Calculated properties

We ran r²SCAN+rVV10 on WC(10-10) [P-6m2]/SiO$_2$(10-10) [P3$_2$21], fit 4 and found that its smallest cross-interface atomic separation is 1.41 Å.